Co$_2$Ir$_4$MoTa in Pm / r2SCAN+rVV10 (remark: doubtful: it includes the strain energy of another functional's geometry) / TaIr$_2$Co–MoIr$_2$Co mixing energy (Ama2 endmembers as reference) -4.481 meV atom⁻¹